compound; symmetry; system; theory; remark; result
Co₃Fe₂; -; (0001)-oriented slab, approx. thickness: 10 Å, orientation: {111} (parent cubic basis); GGA-PBEsol; not the ground state; net spin moment 1.9 μB/atom
SnLi₂K₂Te₄; -; (110)-oriented slab, thickness t ≈ 9 Å (ordered-cell indices), Se substitution at the outermost Te sites; TM; -; computed E_g^dir 1.722 eV
LaCo2As2; I4/mmm; (101) surface, 11.2 Å film; GGA-PBEsol; -; net spin moment 0.2 μB/atom
AgCN4H4; P-1; neutral N-on-Ag antisite, 40-atom cell; B3PW91; doubtful: differences from other cells or methods may come from unequal k-meshes, smearings or other settings; max. atomic spin moment m_s 0.995 μ_B
Hg2Zn6S5Se3; R3m; neutral S vacancy (site 1 of 5), 48-atom cell; GGA-PBEsol; -; computed HOMO-LUMO gap 0.108 eV
Al₆GaAg₂ (100) surface; #12; d_slab = 16.9 Å; r²SCAN-L; -; vacuum work function 4.1 eV
Ba4SrSn3O12; Im-3m; -; MS1; -; electronic density of states near the Fermi level (within about 0.4 eV) 0.780 states/eV per atom
AgPd₁₂Y₃; #123; Va_Y⁰ (site 2 of 2), relative to the pure elements, supercell of 32 atoms; r²SCAN; -; ΔE_f 5.3 eV